otherwise clean GaAs(110), reaction Ga(CH3)2* → GaCH3* + CH3(g) (desorption of a radical) at a surface As atom, 1.35 nm² cell; rev-vdW-DF2//r²SCAN+rVV10 (remark: not checked against measurements; includes a rearrangement of the surface); desorption energy 2.60 eV